DFT results

| Compound | Space group | System | Functional | Result |
|---|---|---|---|---|
| ordered ZnS0.5Se0.5 | P3m1, No. 156 | - | HSE06 | computed band gap 2.73 eV |
| Cs2PdI6 | I4/mmm, No. 139 | -0.5% biaxial strain in the (001) plane | HSE06@PBE | computed smallest direct gap 1.223 eV |
| ordered Mg0.375Zn0.625S0.875Se0.125 | P3m1, No. 156 | -2% biaxial strain in the (11-20) plane | HSE06@PBE | computed band gap 2.85 eV |
| InGaNAs | P3m1, No. 156 | +2.4% uniaxial strain along [11-20] | PBEsol | mean transverse strain -0.716 % |
| Mo3IrO8 | R-3, No. 148 | -1.6% biaxial strain in the (0001) plane | LDA | density of states within about 0.4 eV of the Fermi level 0.604 states/eV per atom; spin polarisation near the Fermi level 16.67 %; largest spin moment on one atom 0.927 μB |
| HgS | Cmcm | - | rev-vdW-DF2 | density of states within about 0.4 eV of the Fermi level 0.378 states/eV per atom |
| δ-tungsten mononitride | P-6m2, No. 187 | - | RPBE | density of states within about 0.2 eV of the Fermi level 0.539 states/eV per atom; mean Fermi velocity 6.810 10⁵ m/s |
| AlCoPtNi | Pmmm, No. 47 | -1% uniaxial strain along [001] | PBEsol | lattice constant a 3.639 Å; lattice constant b 3.671 Å; lattice constant c 3.667 Å; density 11.51 g/cm³; mean distance to the nearest neighbour 2.583 Å; shortest distance from Al to its first shell of neighbours 2.583 Å |